Relaxed structures from a DFT study of the gas-phase oxidative addition Pt(CH3)2(CO)2 + H2O → PtH(CH3)2(OH)(CO)2

They can include metastable forms and fragments. Learned potentials proposed many of the starting structures.

A free molecule (4 C, 8 H, 3 O and 1 Pt atoms, singlet), relaxed in ωB97X-D3(BJ):
16
pbc="F F F"
Pt 0.187 -0.366 -0.393
C 0.524 -0.539 1.641
H 0.947 -1.516 1.906
H 1.247 0.26 1.856
H -0.396 -0.364 2.215
C -1.071 1.317 0.038
H -0.374 2.161 0.14
H -1.618 1.181 0.982
H -1.804 1.545 -0.752
C 0.102 0.024 -2.409
O 0.148 0.329 -3.493
C -1.244 -1.586 -0.197
O -2.095 -2.317 -0.031
H 1.267 -1.578 -0.619
O 1.677 0.97 -0.455
H 2.505 0.48 -0.43

A free molecule (4 C, 8 H, 3 O and 1 Pt atoms, singlet), relaxed in ωB97X-D3(BJ):
16
pbc="F F F"
Pt -0.094 -0.397 -0.364
C 0.047 -0.416 1.701
H -0.043 -1.431 2.114
H 1.004 0.005 2.034
H -0.782 0.201 2.077
C 1.268 1.162 -0.263
H 0.82 1.956 0.353
H 1.495 1.582 -1.253
H 2.209 0.84 0.203
C -0.138 -0.185 -2.382
O -0.145 0.034 -3.487
C -1.441 -1.897 -0.213
O -2.208 -2.705 -0.039
H 1.149 -1.365 -0.36
O -1.709 0.916 -0.303
H -1.432 1.701 0.181

A free molecule (4 C, 8 H, 3 O and 1 Pt atoms, singlet), relaxed in ωB97X-D3(BJ):
16
pbc="F F F"
Pt 0.256 -0.318 -0.225
C -0.863 -0.543 1.531
H -0.47 0.114 2.319
H -1.918 -0.272 1.367
H -0.837 -1.576 1.909
C 0.251 1.714 0.166
H -0.767 2.072 0.38
H 0.884 1.956 1.029
H 0.639 2.225 -0.727
C -1.365 -0.032 -1.464
O -2.21 0.23 -2.162
C 0.538 -2.298 -0.518
O 0.807 -3.383 -0.673
H 1.495 -0.328 0.716
O 1.393 -0.038 -1.945
H 2.169 0.477 -1.703
